{"formula": "RuNiCu3", "sg": "I4mm, no. 107", "case": "(110)-plane biaxial strain: -1.6%", "xc": "r2SCAN meta-GGA", "a-axis lattice constant [Å]": 2.532, "c-axis lattice parameter [Å]": 18.16, "ρ_calc [g/cm^3]": 10.01, "average distance from each atom to its closest neighbor [Å]": 2.472, "shortest Ni–neighbor distance in the first coordination shell [Å]": 2.435, "longest center-to-vertex distance in the Ni coordination polyhedron [Å]": 2.532}